With r2SCAN, we obtain for BiMoO4Cl (C2/m) a quadrupole coupling size (Mo) of 1.45 MHz, a highest NQR line (Mo) of 0.398 MHz, a field gradient Vzz (Cl) of 9.64 ×10²¹ V/m², a field gradient's asymmetry (Cl) of 0.69, a quadrupole coupling size (Cl) of 19.0 MHz and a highest NQR line (Cl) of 10.2 MHz.

Calculations on C10H24ClGaN2O2 (P-1) with r2SCAN+rVV10 yield a quadrupole coupling size (Cl) of 29.5 MHz and a highest NQR line (Cl) of 14.8 MHz.